formula  symmetry  system  method  remark  result
La impurity replacing Hf at the 180° DW on (010) in the polar o-phase (Pca2_1) of Hf0.5Zr0.5O2  -  with the tetragonal pattern reversed and the polar layers in register, which is locally Pbca, cations ordered in planes that alternate along c, charge -1, defect at (0, 0, 0) of the non-polar parent's cell, one defect per 53 Å² of wall, wall moving with oxygen crossing the cation plane  HSE06 on r2SCAN+rVV10 geometries  not checked against measurements  barrier for the same area of wall without the defect 0.849 eV
amorphous InGaZnO4  -  O atom (neighbours Ga at 1.93 Å (which has 5 O), In at 2.16 Å (6 O), In at 2.20 Å (6 O)), defect-free, quenched sample 4, 1 eV broadening, energy scale calibrated to ZnO's measured peak  r2SCAN with half a core hole  such values missed their lab check; a learned potential made the glass  onset of the O K-edge absorption (where the cross-section reaches 0.25 Mb) 531.43 eV; centroid of the O K-edge absorption (over 528 to 548 eV) 538.54 eV; peak energy of the O K-edge absorption (1st of 3 peaks) 533.1 eV; peak energy of the O K-edge absorption (2nd of 3 peaks) 536.9 eV; peak energy of the O K-edge absorption (3rd of 3 peaks) 541.0 eV
cobalt monosilicide  P2_13, no. 198  -  RPBE on rescaled r2SCAN geometries  not checked against measurements  bulk ballistic conductance per area at 300 K (along [110]) 0.0755 ×10¹⁵ S/m²
amorphous Si3N4 with 4.3 F and 4.3 NH per nm²  -  reaction HfCl4 → HfCl3* + Cl* (opening one of the surface's Si-N bonds), 1.16 nm² cell, gas at 10 Pa  transition-state theory on rev-vdW-DF2//r2SCAN+rVV10  this method missed its lab check on sticking probabilities; its edge-sharing tetrahedra may be unusually reactive; one patch of a glass that a learned potential made; the product can fall back, so it assumes a further step that takes 1 s; the saddle covers only part of the step; the slab has a lower form; with estimated vibrations  log10 of the net rate per site in s⁻¹, ignoring competing reactions (150 °C) -10.7; log10 of the net rate per site in s⁻¹, ignoring competing reactions (250 °C) -11.3; log10 of the net rate per site in s⁻¹, ignoring competing reactions (350 °C) -11.7; log10 of the net rate per site in s⁻¹, ignoring competing reactions (450 °C) -12.0